Calculated properties

a free-standing (111) film of 5 cation layers cut from polar orthorhombic (Pca21) ZrO2, polar axis c, with 1 × (O replaced by N on the positive face and O replaced by F on the negative face) per 46 Å² cell by one-shot HSE06 on r2SCAN+rVV10 orbitals and geometries (remark: not checked against measurements; the k-mesh can miss a band edge) -> depth of the bulk conduction band minimum below the vacuum level of the positive polar face 1.99 eV, bulk-referenced electron affinity (negative polarization face) 2.30 eV
freestanding (100)-oriented HfO₂ thin film 4 cation layers thick, cut from the ferroelectric orthorhombic Pca2_1 phase, polar axis along c, 2 O per surface replaced by 2 F each, per 25 Å² cell by HSE06 on r2SCAN+rVV10 geometries (remark: not checked against measurements; the k-mesh can miss a band edge) -> electron affinity (EA) based on the bulk conduction band edge, averaged over the top and bottom surfaces 4.21 eV
freestanding (011)-oriented Hf₀.₅Zr₀.₅O₂ thin film 8 cation layers thick, cut from the ferroelectric orthorhombic Pca2_1 phase, polar axis along c, alternating Hf and Zr planes, 1 NH₂⁻ adsorbed on the positive surface and 1 H⁺ on the negative surface per 37 Å² cell by r2SCAN+rVV10 (remark: not checked against measurements; sensitive to the arrangement of H; the k-mesh can miss a band edge) -> depth of the bulk conduction band minimum below the vacuum level of the positive polar face 2.51 eV, bulk-referenced electron affinity (negative polarization face) 1.58 eV